Calculated properties

We ran r2SCAN+U+rVV10 on Mn₂O₇Si₂ (space group C2/m) and found that its ΔE_f is -2.56 eV/atom. When Fe2NiGa (space group P4/nmm) is calculated with GGA-PBE, the ΔE_f is -0.20 eV/atom. When NiBO3 (space group Cmcm) is calculated with r2SCAN+U, the ΔE_f is -1.71 eV/atom. We ran r²SCAN on CdCsLuTe₃ (space group Cmcm) and found that its ΔE_f is -1.25 eV/atom. When HgTa₅ (space group P4/mmm) (no spin) is calculated with r2SCAN+rVV10, the ΔE_f is 0.09 eV/atom. We ran PBE0 on NaPbLuF6 (space group P3) and found that its ΔE_f is -3.32 eV/atom. We ran r²SCAN on F₆HfTl₂ (space group P-3m1) and found that its ΔE_f is -3.17 eV/atom. We ran r²SCAN on BaMgPt (space group Pnma) and found that its ΔE_f is -0.73 eV/atom. When CdGa₂N₄Si (space group I-4) is calculated with HSEsol, the ΔE_f is -0.59 eV/atom. We ran GGA-PBEsol on Mn₄O₁₁Sr₄ (space group Amm2) and found that its ΔE_f is -2.36 eV/atom. When Mg2ScAlTe5 (space group P3m1) is calculated with r²SCAN, the ΔE_f is -0.96 eV/atom. When Bi₂CuO₄ (space group I4cm) is calculated with r²SCAN, the ΔE_f is -1.07 eV/atom. When CsLaS2 (space group R3m) is calculated with r2SCAN+rVV10, the ΔE_f is -2.16 eV/atom. We ran r2SCAN+U on Cr₄Ge₂O₉ (space group C2/m) and found that its ΔE_f is -2.12 eV/atom. When monoclinic Cl₆K₂Te is calculated with HSEsol, the ΔE_f is -1.34 eV/atom. When Fe₂Ga₂Mn₃ (space group I4/mmm) is calculated with r²SCAN, the ΔE_f is -0.07 eV/atom. When B₂CuMnO₈ (space group C2) is calculated with GGA-PBE, the ΔE_f is -1.44 eV/atom. When Lu₂O₆Te (space group P312) is calculated with HSE, the ΔE_f is -2.48 eV/atom. When B₂Ca₃F₄O₄ (space group C2) is calculated with r2SCAN+rVV10, the ΔE_f is -3.51 eV/atom. We ran r2SCANh on Cs₂F₄O₂W (space group C2/m) and found that its ΔE_f is -2.76 eV/atom. When KLiO₇S₂ (space group P2) is calculated with HSE, the ΔE_f is -1.68 eV/atom. When As₂BaP (space group C2/m) is calculated with r2SCAN+rVV10, the ΔE_f is -0.80 eV/atom. When C₂N₄S₂ (space group C2/m) is calculated with r2SCAN+D3, the ΔE_f is 0.37 eV/atom. We ran r²SCAN on GeLuRh (space group Pnma) and found that its ΔE_f is -1.04 eV/atom.